Computed values

ωB97X-D3(BJ) gives gaseous GaH3(NCMe)⁺ (doublet, cation of: (acetonitrile)trihydridogallium) an energy of zero-point vibrations of 1.771 eV. ωB97X-D3(BJ) predicts that gaseous BMe2(OH)⁺ (doublet, cation of: hydroxydimethylborane) has an energy of zero-point vibrations of 2.408 eV. ωB97X-D3(BJ) gives gaseous WHF4 (name: tetrafluorohydridotungsten) an energy of zero-point vibrations of 0.443 eV, a harmonic frequency of the softest vibrational mode of 133 cm⁻¹ and a highest harmonic frequency ω_max of 2164 cm⁻¹. ωB97X-D3(BJ) predicts that gaseous Rh(CO)(N2)⁻ (singlet, anion of: carbonyl(dinitrogen)rhodium) has an energy of zero-point vibrations of 0.409 eV, a harmonic frequency of the softest vibrational mode of 57 cm⁻¹ and a highest harmonic frequency ω_max of 2254 cm⁻¹. ωB97X-D3(BJ) gives gaseous TeEtF (name: ethylfluorotellurium) an energy of zero-point vibrations of 1.840 eV. ωB97X-D3(BJ) predicts that gaseous ZrO2 (name: zirconium dioxide) has an energy of zero-point vibrations of 0.135 eV. ωB97X-D3(BJ) predicts that gaseous ZrCpBr3 (name: tribromo(cyclopentadienyl)zirconium) has an energy of zero-point vibrations of 2.406 eV. ωB97X-D3(BJ) gives gaseous MeCp⁺ (triplet, cation of: methylcyclopentadienyl radical) (remark: a ground state's spin is unsure) an energy of zero-point vibrations of 2.964 eV.